| Formula | Symmetry | System | Functional | Remark | Result |
|---|---|---|---|---|---|
| polar orthorhombic (Pca21) Hf0.5Zr0.5O2 with Sc on 3.12% of the cation sites and P on 3.12% of the cation sites | - | stress-free, one quasi-random Hf15Zr15ScPO64 cell, uniform polarization reversal through the tetragonal structure | DFT-PBEsol | not checked against measurements; the tetragonal structure is distorted | polarization reversal barrier 47.0 meV per formula unit; energy of the switched state relative to the initial state, with the dopant sites unchanged -1.2 meV per formula unit; c-axis spontaneous polarization, half the polarization change on switching 48.6 μC/cm² |
| Hf–O bond cleavage in Hf(OH)3-OHf(OH)3 (a cluster model of HfO2) by HF in aqueous solution | - | 2 additional explicit waters, etchant concentration 1 mol/L, via initial coordination of the entering group to the metal | LC-ωPBE-D3(BJ)/SMD//B3LYP-D4 | this method missed its lab check; the change with temperature is unreliable; the metal has fewer neighbors than in many solids, so may react far more easily than its film; the metal may hold too few waters; ωB97M-V's barriers on metals are below measured ones; forms with a further bridge, which can be much lower, were left out | log10 of the Eyring rate constant per bond (s⁻¹) at 80 °C and 1 M etchant 5.2 |
| rhodium silicide | Pnma, No. 62 | Be impurity, rich limits from the elemental reference phases or the onset of spontaneous vacancy formation, neglecting secondary compound phases | DFT-r2SCAN | this method missed its lab check | equilibrium activation energy Q for diffusion via Si vacancies in the Rh-rich limit, measured from its lowest-energy site 2.08 eV; equilibrium Ea for Si-vacancy-assisted diffusion from the ground-state site, Si-rich 4.69 eV |
| AuAl2 | Fm-3m | S trapped at a vacancy of Al, S next to 4 Au and 6 Al | RPBE on rescaled r2SCAN geometries | not checked against measurements; the lowest interstitial has a host atom off its site, which may take a high barrier to reach; in the undisturbed crystal it would dissolve less, bind to vacancies more strongly and perhaps move faster | interstitial S–vacancy binding energy without zero-point correction (positive = attractive) 1.64 eV; trapping energy of interstitial sulfur at the vacancy (positive if trapping is favourable, including r2SCAN zero-point energy) 1.65 eV |
| heavily arsenic-doped β-Ga2O3 (C2/m) with dopants occupying 8.33% of the gallium sites (3.2×10²¹ atoms/cm³) | - | ordered array of neutral impurities, 6 nearest-neighbor O, pure host's r2SCAN lattice, local symmetry Cs, spin-orbit coupling neglected | HSE06 on r2SCAN geometries | not checked against measurements; one dopant per cell can't show mixed charge states | ratio of free-carrier concentration in the host bands to dopant concentration 0.00 |
| Cl diffusion along the Σ3 (110) twist grain boundary in bcc Mo | - | - | RPBE | the same calculation in r2SCAN missed its lab check | energy difference between substitutional Cl and the most stable state of Cl there 0.00 eV; E(Cl_Mo + V_Mo pair) − E(most stable Cl state there) 1.30 eV; ΔE of the Cl interstitial or interstitialcy vs. the most stable Cl configuration there 1.40 eV |
| Mg on Ru's site in amorphous Ru50Zr50 | - | mean over sites | PBEsol on r2SCAN geometries | not checked against measurements; a learned potential made the glass | substitutional energy with respect to bulk magnesium and bulk ruthenium 0.79 eV |
| Al vacancy in the near-interface region of Si3N4 on polar-face Al0.25Ga0.75N | - | in Al0.25Ga0.75N, 1.4 Å from interface 2 (Al0.25Ga0.75N (000-1), N face, against Si3N4), 4 N neighbours | DFT-r2SCAN | one site in one model; includes a wider rearrangement of the stack; not converged with the cell's size; the same calculation in HSE06 missed its lab check | Hubbard U of the defect level, U_eff, with q = -2 as the middle charge state 0.66 eV |
| gaseous Co(CO)(NO)(SMe2) | - | name: carbonyl(dimethyl sulfide)(nitrosyl)cobalt | binary-encounter-Bethe (BEB) theory on G0W0 levels//ωB97X-D3(BJ) | not checked against measurements; spin-contaminated | ⟨σ_ion v⟩ for Maxwellian electrons at kT_e = 2 eV 8.9e-16 m³/s; ⟨σ_ion v⟩ for Maxwellian electrons at kT_e = 3 eV 5.2e-15 m³/s; ⟨σ_ion v⟩ for Maxwellian electrons at kT_e = 5 eV 2.8e-14 m³/s; ⟨σ_ion v⟩ for Maxwellian electrons at kT_e = 10 eV 1.4e-13 m³/s |
| cubic yttrium(III) oxide | - | Co atom occupying an Y lattice site, charge +2, spin 3, on the Y site with 6 O at a mean 2.28 Å, about C1 symmetry, nucleus: O with 1 Co at 1.83 Å and 3 Y at 2.40 to 2.46 Å, 1.83 Å from the atom with the most spin | DFT-HSE06 | a lower, rearranged state exists | net p-electron spin within the atom's projector augmented-wave sphere 0.315 electrons |
| c-indium sesquioxide | - | defect pair of a Mg atom occupying an In lattice site and a Si atom occupying an In lattice site, charge 0, C1 symmetry, local vibrational mode: the 3rd highest of 6 found about its light atoms | DFT-r2SCAN | its lab check passed, but had no case like this; the structure may be metastable in r2SCAN; further local modes may be missing | change in harmonic wavenumber when the defect's silicon-28 atom is replaced by silicon-30 -7.9 1/cm; ¹⁶O → ¹⁸O isotope shift of the harmonic frequency for an O atom 1.69 Å from the defect Si atom -21.3 1/cm |
| a-GaZnO (Ga:Zn = 2:1) | - | Ga atom (bonded to 4 O; 3.08 Å from the defect) at interstitial H (charge -1; as H on metal; nearest metals Ga at 1.5 Å, Ga at 2.6 Å, Ga at 2.8 Å, Ga at 3.1 Å and Zn at 3.1 Å) | DFT-r2SCAN | not checked against measurements; a learned potential made the glass; usually not the lowest form at this charge; includes a lasting rearrangement of the glass; without the cell's charged background, about 0.2 eV higher per unit of positive charge; with the core hole its sign may differ | initial-state Ga 1s core-level shift (CLS) from the mean Ga binding energy in the defect-free film -0.33 eV; Ga 1s BE shift (initial state only, same atom, defective minus pristine) 0.02 eV |
| lone Mn adatom on 1.5% biaxially compressed Pt(111) | - | - | transition-state theory on r2SCAN+rVV10 | not checked against measurements | adatom hop rate per path along the easy diffusion direction at 25 °C 7e+09 s⁻¹; adatom hop rate per path along the easy diffusion direction at 100 °C 2.3e+10 s⁻¹; adatom hop rate per path along the easy diffusion direction at 250 °C 8.8e+10 s⁻¹ |
| oxygen vacancy (V_O) in the vicinity of the β-Ga2O3(010)/amorphous SiO2 interface | - | a-SiO2 side, 3.1 Å from interface 1, site with 2 Si nearest neighbors | HISS | one site in one model; shallow levels aren't counted; a nearby site is lower; a lower state of another sort isn't counted | stable charge state q for EF at valence-band maximum of β-Ga2O3 2 e; stable charge with the Fermi level at the CBM of β-Ga2O3 0.00 e |
| carbon | Fd-3m, No. 227 | Li interstitial at the 30° Shockley partial dislocation, Burgers vector 1/6⟨112⟩, line along ⟨110⟩, glide plane (111), core structure: glide set, with its core atoms paired along the line, one defect per 10.1 Å of line | DFT-r2SCAN | - | distance between Li and its closest neighboring atom at the core, charge +1 1.77 Å; q_Löwdin(Li) at the dislocation core, defect charge q = +1 0.83 e; distance of the lowest-energy site from the dislocation core centre, charge state +1 0.1 Å; ΔV/V (Voronoi) of its most favorable site in the clean core (q = +1) 7.5 % |
| a-GaZnO (Ga:Zn = 5:1) | - | O atom (neighbours Ga at 1.89 Å (which has 4 O), Ga at 1.93 Å (4 O), Ga at 1.94 Å (4 O); 2.22 Å from the defect) at an O vacancy (charge +2; the missing O was bonded to 3 Ga; nearest metals Ga at 2.2 Å, Ga at 2.3 Å, Ga at 2.4 Å, Ga at 2.9 Å and Ga at 3.3 Å), spectral broadening 1 eV, measured ZnO peak used as the energy calibration standard | r2SCAN with half a core hole | such values missed their lab check; a learned potential made the glass | leading-edge position of the O K-edge XAS at σ_abs = 0.25 Mb 532.98 eV; O K-edge XAS centroid (528–548 eV) 538.80 eV; E_peak (O K-edge XAS, peak 1 of 3) 535.2 eV; energy of the 2nd of 3 peaks in the O K-edge XANES 537.5 eV; position of the 3rd of 3 oxygen K-edge X-ray absorption peaks 543.9 eV |
| α-quartz SiO2 | P3221 | Mg on Si's site next to Mg on Si's site, in its lowest form at each charge | HSEsol | not checked against measurements | acceptor ionization energy (-/0) 3.16 eV |
| Al(Me-amd)(CH3) adsorbed on Al-terminated NiAl(100) | - | Me-amd: N,N'-dimethylacetamidinate | rev-vdW-DF2 | - | work function change upon adsorption at one adsorbate per 1.0 nm² -0.49 eV; highest-frequency harmonic mode of the adsorbate 2999 1/cm |
| AlH3(N(CH3)3) adsorbed on Ir(111) precovered with 6.8 Cl per nm² | - | 1.03 nm² cell | RPBE//rev-vdW-DF2 | the same calculation in rev-vdW-DF2 missed its lab check on clean surfaces; an adsorbed state may be short-lived; it may split as it lands | surface binding energy of the adsorbate, Eb (negative if bound) -3.32 eV |
| a-GaZnO (Ga:Zn = 1:5) | - | Zn atom (bonded to 4 O; 3.48 Å from the defect) at an O vacancy (charge +2; the missing O was bonded to 1 Ga and 2 Zn; nearest metals Zn at 2.2 Å, Zn at 2.3 Å, Ga at 2.7 Å, Ga at 3.1 Å and Zn at 3.3 Å) | LAK on r2SCAN geometries | such values missed their lab check; a learned potential made the glass; includes a lasting rearrangement of the glass | zinc-67 quadrupolar coupling C_Q -13.2 MHz |
| amorphous Si44O66 (SiOₓ, x = 1.5) | - | reaction Si-O + NH3 → Si-NH2 + H-O of one molecule with one Si-O bond, one bond selected for low E_product, r = 1.63 Å, θ(Si–O–Si) = 153°, nearest neighbors of attacked Si: 4 O, of leaving O: 2 Si | PBE0-D3(BJ) on r2SCAN+rVV10 geometries | barely checked against measurements; the glass is a bond-switching model; probably about 0.2 eV too low, to judge by coupled cluster on molecules | saddle-point energy (isolated molecule + pristine glass taken as zero) 0.88 eV; activation energy relative to the molecule's lowest-energy state next to the bond 1.24 eV |
| the gas-phase ion-pair formation e⁻ + Ge(Me-amd)2 → Ge(Me-amd)⁺ + Me-amd⁻ + e⁻ | - | Me-amd: N,N'-dimethylacetamidinato | ωB97M-V//ωB97X-D3(BJ) | not checked against measurements | thermochemical reaction threshold ΔE(0 K) 7.00 eV |
| amorphous 1:4:1 indium-gallium-zinc oxide | - | O atom (neighbours Ga at 1.90 Å (which has 4 O), Ga at 1.99 Å (5 O), In at 2.14 Å (6 O), In at 2.60 Å (5 O); 2.51 Å from the defect) at an O vacancy (charge 0; the missing O was bonded to 1 In and 2 Ga; nearest metals Ga at 1.3 Å, In at 1.9 Å, Ga at 2.0 Å, Zn at 3.3 Å and Ga at 3.4 Å), spectral broadening 1 eV, measured ZnO peak used as the energy calibration standard | r2SCAN with a full core hole | such values missed their lab check; a learned potential made the glass | leading-edge position of the O K-edge XAS at σ_abs = 0.25 Mb 531.64 eV; O K-edge XAS centroid (528–548 eV) 538.69 eV; E_peak (O K-edge XAS, peak 1 of 3) 533.7 eV; energy of the 2nd of 3 peaks in the O K-edge XANES 539.7 eV; position of the 3rd of 3 oxygen K-edge X-ray absorption peaks 542.3 eV |
| zb-Zn0.67Mg0.33O with 2.08% Se on the anion sublattice | - | cell and ions relaxed to zero stress, single Zn32Mg16O47Se SQS cell | HSE06 on r2SCAN+rVV10 geometries | not checked against measurements | energy relative to the wurtzite-type (B4) structure 31.5 meV per formula unit |